DFT results

Within RPBE at r²SCAN's lattice, a N-for-O substitution complexed with a N-for-O substitution in Cu2O in No. 224 (charge -1, D2d symmetry) is found to have a ⟨d(N–Cu)⟩ over 4 neighbours of the defect's second N atom of 1.801 Å and an average N–Cu bond length over 4 bonds to one of the two N atoms in the defect of 1.801 Å.